DFT results

According to r2SCAN, triclinic Gd$_3$AuO$_4$F$_2$ [P$\bar{1}$] has a density of 8.45 g/cm³ and a cohesive energy of 6.16 eV/atom.

At the r2SCAN level, orthorhombic GaRhI$_6$ [Fdd2] shows a density of 5.45 g/cm³, an energy above competing phases of 47 meV/atom and a cohesive energy of 2.40 eV/atom.

According to HSE06, cubic sodium perchlorate has a calculated band gap of 6.33 eV.

At the r2SCAN+U level, triclinic Fe$_2$Si$_2$O$_5$(OH)$_4$ [P1] shows a magnetic moment of 0.00 μB/atom.

At the PBE level, cubic UHfTc$_2$ [Fm$\bar{3}$m] shows a largest atomic moment of 1.22 μB, a magnetisation of 0.21 T, a size of the spin polarisation at Fermi level of 71 % and a lead of parallel spins over the best other order of 4.3 meV per magnetic atom.

At the r2SCAN level, hexagonal EuBeSi [P6$_3$/mmc] shows a bulk modulus of 66 GPa.

At the r2SCANh level, lithium nitrate (LiNO3) [R-3c] shows a magnetic moment of 0.00 μB/atom.

According to r2SCAN+U, orthorhombic BeAl$_2$VO$_6$ [Pna2$_1$] has a volume of 8.7 Å³/atom.

At the r2SCAN+rVV10 level, GaSeBr [P21/c] shows a volume of 27.6 Å³/atom.

According to PBE, rhombohedral MgAg$_4$Ga$_4$ [R3c] has a formation energy of -0.02 eV/atom.

At the vdW-DF3-opt2 level, SrPtO3 [Cmcm] shows a calculated band gap of 0.95 eV.

At the r2SCAN level, tetragonal YAl$_2$As [P4/mmm] shows a density of 4.24 g/cm³, an energy above competing phases of 207 meV/atom, a cohesive energy of 4.24 eV/atom and a states at Fermi level of 0.39 per eV per atom.